Computed values

PET-OMat-S (machine-learned potential) predicts that Ba₂Al₇Ge [P4̄m2, #115] (remark: without LO-TO splitting) has a highest Γ-point phonon frequency of 329 cm^-1.

HLE17 gives scandium monotelluride [P6₃/mmc, #194] (under 3 GPa pressure) a calculated energy gap of 0.00 eV.

r²SCAN+rVV10 gives CSbO₃ [R3̄m, #166] a volume per atom of 12.7 A^3/atom.

r²SCAN predicts that tetragonal perovskite lead(II) titanate ((110) plane strained biaxially by +2%, remaining dimensions unchanged) has an average nearest-neighbor distance ⟨d_NN⟩ of 1.986 angstrom, a shortest center-to-vertex distance in the Pb coordination polyhedron of 2.474 angstrom and a distance from lead to the furthest atom in its first coordination sphere of 2.893 angstrom.